{"compound": "zircon-type HfSiO4", "system": "Mn replacing Hf, charge -2, spin 5/2, about D2d symmetry, nucleus: O with 1 Si at 1.60 Å, 1 Hf at 2.15 Å and 1 Mn at 2.17 Å, 2.17 Å from the atom with the most spin, mean of 4 alike", "method": "HSE06 hybrid DFT", "principal ¹⁷O hyperfine value (smallest in size) [MHz]": -7.17, "principal ¹⁷O hyperfine value (middle in size) [MHz]": -7.48, "principal ¹⁷O hyperfine value (largest in size) [MHz]": -10.7, "core-polarization part of the isotropic ¹⁷O hyperfine coupling [MHz]": 0.36}
{"compound": "ordered Hf0.5Zr0.5O2", "space_group": "Pc, No. 7", "system": "Pt replacing Hf, polar orthorhombic phase, Hf and Zr in alternate (001) planes, charge -1, spin 1/2, about C1 symmetry, nucleus: O with 1 Pt at 2.07 Å, 2 Zr at 2.18 to 2.27 Å and 1 Hf at 2.26 Å, 2.07 Å from the atom with the most spin", "method": "HSE06 hybrid DFT", "principal ¹⁷O hyperfine value (smallest in size) [MHz]": -5.69, "principal ¹⁷O hyperfine value (middle in size) [MHz]": -5.92, "principal ¹⁷O hyperfine value (largest in size) [MHz]": -12.8, "core-polarization part of the isotropic ¹⁷O hyperfine coupling [MHz]": 1.30}
{"compound": "monoclinic ZrO2", "system": "F–Ga complex (F_O–Ga_Zr), charge +1, spin 1/2, on the O site with 3 Zr at a mean 2.09 Å, about C1 symmetry, nucleus: O with 1 Ga at 2.12 Å and 2 Zr at 2.30 to 2.33 Å, with the most spin", "method": "HSE06 hybrid DFT", "remark": "a lower, rearranged state exists", "principal ¹⁷O hyperfine value (smallest in size) [MHz]": 79.9, "principal ¹⁷O hyperfine value (middle in size) [MHz]": 82.2, "principal ¹⁷O hyperfine value (largest in size) [MHz]": -310, "core-polarization part of the isotropic ¹⁷O hyperfine coupling [MHz]": 112}
{"compound": "antiferrodistortive SrTiO3", "system": "Al–F complex (Al_Ti–F_O), charge +1, spin 1/2, on the O site with 4 Sr and 2 Ti at a mean 2.49 Å, about C1 symmetry, nucleus: O with 2 Ti at 1.94 to 1.99 Å and 3 Sr at 2.62 to 2.83 Å, 2.83 Å from the atom with the most spin", "method": "HSE06 hybrid DFT", "remark": "some of the distortion may be the host's own", "principal ¹⁷O hyperfine value (smallest in size) [MHz]": -0.50, "principal ¹⁷O hyperfine value (middle in size) [MHz]": -0.53, "principal ¹⁷O hyperfine value (largest in size) [MHz]": -17.0, "core-polarization part of the isotropic ¹⁷O hyperfine coupling [MHz]": 4.71}
{"compound": "alpha-Al2O3", "system": "Hf–H complex (Hf_Al–H_i), charge -1, spin 1/2, about C1 symmetry, nucleus: O with 3 Al at 1.83 to 1.88 Å and 1 Hf at 2.07 Å, 2.07 Å from the atom with the most spin", "method": "HSE06 hybrid DFT", "principal ¹⁷O hyperfine value (smallest in size) [MHz]": 6.15, "principal ¹⁷O hyperfine value (middle in size) [MHz]": 7.21, "principal ¹⁷O hyperfine value (largest in size) [MHz]": -11.0, "core-polarization part of the isotropic ¹⁷O hyperfine coupling [MHz]": 2.96}
{"compound": "baddeleyite-type HfO2", "system": "Se replacing O, charge +3, spin 1/2, on the O site with 3 Hf at a mean 2.08 Å, about C1 symmetry, nucleus: O with 4 Hf at 2.12 to 2.39 Å, 3.14 Å from the atom with the most spin", "method": "HSE06 hybrid DFT", "remark": "this charge is never the stable one", "principal ¹⁷O hyperfine value (smallest in size) [MHz]": -2.22, "principal ¹⁷O hyperfine value (middle in size) [MHz]": -2.28, "principal ¹⁷O hyperfine value (largest in size) [MHz]": -15.3, "core-polarization part of the isotropic ¹⁷O hyperfine coupling [MHz]": 3.46}
{"compound": "α-quartz SiO2", "space_group": "P3_221, No. 154", "system": "S–O complex (S_O–O_i), charge -1, spin 1/2, about C1 symmetry, nucleus: O with 2 Si at 1.57 to 1.71 Å, 2.72 Å from the atom with the most spin", "method": "HSE06 hybrid DFT", "remark": "this charge is never the stable one", "principal ¹⁷O hyperfine value (smallest in size) [MHz]": 2.11, "principal ¹⁷O hyperfine value (middle in size) [MHz]": 2.14, "principal ¹⁷O hyperfine value (largest in size) [MHz]": -5.23, "core-polarization part of the isotropic ¹⁷O hyperfine coupling [MHz]": 1.72}
{"compound": "magnesium oxide (MgO)", "system": "Na–vacancy complex (Na_Mg–V_Mg), charge 0, spin 3/2, about Cs symmetry, nucleus: O with 6 Mg at 2.07 to 2.14 Å, 2.8 Å from the atom with the most spin", "method": "HSE06 hybrid DFT", "principal ¹⁷O hyperfine value (smallest in size) [MHz]": 1.20, "principal ¹⁷O hyperfine value (middle in size) [MHz]": 1.25, "principal ¹⁷O hyperfine value (largest in size) [MHz]": -9.36, "core-polarization part of the isotropic ¹⁷O hyperfine coupling [MHz]": 2.91}
{"compound": "sinoite (Si2N2O)", "system": "N–O complex (N_O–O_N), charge -1, spin 1/2, about C1 symmetry, nucleus: O with 2 Si at 1.62 Å, 3.5 Å from the atom with the most spin", "method": "HSE06 hybrid DFT", "remark": "this charge is never the stable one", "principal ¹⁷O hyperfine value (smallest in size) [MHz]": -5.91, "principal ¹⁷O hyperfine value (middle in size) [MHz]": -5.95, "principal ¹⁷O hyperfine value (largest in size) [MHz]": -10.2, "core-polarization part of the isotropic ¹⁷O hyperfine coupling [MHz]": 0.81}
{"compound": "rutile SnO2", "system": "Nb–Zn complex (Nb_Sn–Zn_Sn), charge +1, spin 1, about C1 symmetry, nucleus: O with 2 Sn at 2.15 to 2.17 Å and 1 Zn at 2.32 Å, with the most spin", "method": "HSE06 hybrid DFT", "principal ¹⁷O hyperfine value (smallest in size) [MHz]": 41.9, "principal ¹⁷O hyperfine value (middle in size) [MHz]": 42.3, "principal ¹⁷O hyperfine value (largest in size) [MHz]": -160, "core-polarization part of the isotropic ¹⁷O hyperfine coupling [MHz]": 58.0}
{"compound": "beta-Ga2O3", "space_group": "C2/m, No. 12", "system": "Zn–Zr complex (Zn_Ga–Zr_Ga), charge +1, spin 1/2, on the Ga site with 4 O at a mean 1.84 Å and the Ga site with 6 O at a mean 2.00 Å, about C1 symmetry, nucleus: O with 2 Ga at 1.90 to 2.02 Å and 1 Zn at 1.98 Å, with the most spin", "method": "HSE06 hybrid DFT", "principal ¹⁷O hyperfine value (smallest in size) [MHz]": 36.0, "principal ¹⁷O hyperfine value (middle in size) [MHz]": 36.7, "principal ¹⁷O hyperfine value (largest in size) [MHz]": -290, "core-polarization part of the isotropic ¹⁷O hyperfine coupling [MHz]": 93.5}
{"compound": "bixbyite In2O3", "space_group": "Ia-3", "system": "Ga on In's site next to Mo on In's site, charge +1, spin 1, on the In site with 6 O at a mean 2.18 Å and the In site with 6 O at a mean 2.19 Å, about C1 symmetry, nucleus: O with 1 Mo at 2.00 Å, 1 Ga at 2.24 Å and 2 In at 2.24 to 2.27 Å, 2.0 Å from the atom with the most spin", "method": "HSE06 hybrid DFT", "principal ¹⁷O hyperfine value (smallest in size) [MHz]": 2.39, "principal ¹⁷O hyperfine value (middle in size) [MHz]": -4.99, "principal ¹⁷O hyperfine value (largest in size) [MHz]": 6.47, "core-polarization part of the isotropic ¹⁷O hyperfine coupling [MHz]": 0.38}
{"compound": "tetragonal GeO2", "system": "Al–Al complex (Al_Ge–Al_Ge), charge -1, spin 1/2, about Cs symmetry, nucleus: O with 3 Ge at 1.89 to 1.90 Å, 2.66 Å from the atom with the most spin, mean of 2 alike", "method": "HSE06 hybrid DFT", "principal ¹⁷O hyperfine value (smallest in size) [MHz]": 1.48, "principal ¹⁷O hyperfine value (middle in size) [MHz]": 1.79, "principal ¹⁷O hyperfine value (largest in size) [MHz]": -11.1, "core-polarization part of the isotropic ¹⁷O hyperfine coupling [MHz]": 3.20}
{"compound": "zinc oxide (ZnO)", "system": "Cu–Na complex (Cu_Zn–Na_Zn), charge -1, spin 1/2, about Cs symmetry, nucleus: O with 4 Zn at 1.97 to 1.99 Å, 4.92 Å from the atom with the most spin, mean of 2 alike", "method": "HSE06 hybrid DFT", "principal ¹⁷O hyperfine value (smallest in size) [MHz]": -0.81, "principal ¹⁷O hyperfine value (middle in size) [MHz]": -0.82, "principal ¹⁷O hyperfine value (largest in size) [MHz]": -2.02, "core-polarization part of the isotropic ¹⁷O hyperfine coupling [MHz]": 0.24}
{"compound": "cubic Y2O3", "system": "Ni replacing Y, charge 0, spin 1/2, on the Y site with 6 O at a mean 2.28 Å, about Ci symmetry, nucleus: O with 1 Ni at 2.00 Å and 3 Y at 2.34 to 2.35 Å, 2.0 Å from the atom with the most spin, mean of 2 alike", "method": "HSE06 hybrid DFT", "principal ¹⁷O hyperfine value (smallest in size) [MHz]": -11.8, "principal ¹⁷O hyperfine value (middle in size) [MHz]": -12.2, "principal ¹⁷O hyperfine value (largest in size) [MHz]": 13.8, "core-polarization part of the isotropic ¹⁷O hyperfine coupling [MHz]": -8.80}